Calculated properties

formula & system & method & remark & result \\
\hline
amorphous 4:2:3 indium-gallium-zinc oxide & Zn atom (neighbours O at 1.88, 2.00, 2.03 and 2.03 Å; nearest metal Zn at 2.74 Å), defect-free, melt-quenched sample 2 & LAK ΔSCF on r2SCAN geometries & not checked against measurements; a learned potential made the glass & Zn 2p core-level binding energy shift relative to the Zn average in the defect-free film 0.24 eV \\
amorphous 2:1:3 indium-gallium-zinc oxide & Zn atom (neighbours O at 1.89, 1.90, 1.98 and 2.16 Å; nearest metal Zn at 3.00 Å), defect-free, melt-quenched sample 1 & HSE06 ΔSCF on r2SCAN geometries & not checked against measurements; a learned potential made the glass & Zn 2p core-level binding energy shift relative to the Zn average in the defect-free film -0.05 eV \\
a-Al2O3/a-InGaZn4O7 stack & Zn atom (bonded to 4 O at 1.88 to 2.13 Å; 0.3 Å into the amorphous InGaZn4O7 from the interface) in a stack & r2SCAN ΔSCF on HSE06 geometries & atoms' shifts narrowly missed their lab check; one small model of the interface & zinc 2p binding energy minus its average over the interior of the amorphous InGaZn4O7 layer 0.14 eV \\
amorphous 1:1:2 indium-gallium-zinc oxide & Zn atom (neighbours O at 2.01, 2.06, 2.06, 2.13 and 2.18 Å; nearest metal Ga at 2.99 Å), defect-free, melt-quenched sample 3 & r2SCAN ΔSCF & not checked against measurements; a learned potential made the glass & Zn 2p core-level binding energy shift relative to the Zn average in the defect-free film 0.18 eV \\
amorphous InGaZnO4 & Zn atom (neighbours O at 1.87, 1.91, 1.98 and 2.04 Å; nearest metal Zn at 2.83 Å), defect-free, melt-quenched sample 7 & HSE06 ΔSCF on r2SCAN geometries & not checked against measurements; a learned potential made the glass & Zn 2p core-level binding energy shift relative to the Zn average in the defect-free film -0.26 eV \\
amorphous In-Zn oxide (In:Zn = 1:3) & Zn atom (neighbours O at 1.91, 1.93, 1.95 and 1.97 Å; nearest metal Zn at 2.78 Å; 2.51 Å from the defect) at interstitial H (charge +1; as a hydroxyl; nearest metals Zn at 2.4 Å, Zn at 2.5 Å, Zn at 2.5 Å, Zn at 2.5 Å and In at 2.6 Å) & LAK ΔSCF on r2SCAN geometries & not checked against measurements; a learned potential made the glass; without the cell's charged background, about 0.2 eV higher per unit of positive charge & Zn 2p core-level binding energy shift relative to the Zn average in the defect-free film 0.13 eV \\
zinc(II) oxide (ZnO) & pair made of an Ag atom occupying a Zn lattice site and a vacant O site, charge -1, atom: Zn with 3 O at 2.00 to 2.02 Å and 1 Ag at 2.55 Å, 1.8 Å from the defect & r2SCAN ΔSCF & such values missed their lab check, which had only other elements & Zn 2p XPS chemical shift relative to the defect-free host -0.19 eV; initial-state contribution to the Zn 2p core-level shift relative to the perfect crystal 0.37 eV; ΔEB(Zn 2p) due to final-state effects (vs. the pristine host) -0.56 eV \\
amorphous 1:2:1 indium-gallium-zinc oxide & Zn atom (neighbours O at 1.84, 1.88 and 1.90 Å; nearest metal Zn at 3.02 Å; 2.11 Å from the defect) at an O vacancy (charge +2; the missing O was bonded to 2 Ga and 1 Zn; nearest metals Zn at 2.1 Å, Ga at 2.7 Å, Ga at 2.9 Å, Ga at 3.3 Å and Ga at 3.3 Å) & HSE06 ΔSCF on r2SCAN geometries & not checked against measurements; a learned potential made the glass; includes a lasting rearrangement of the glass; without the cell's charged background, about 0.2 eV higher per unit of positive charge & Zn 2p core-level binding energy shift relative to the Zn average in the defect-free film 0.47 eV \\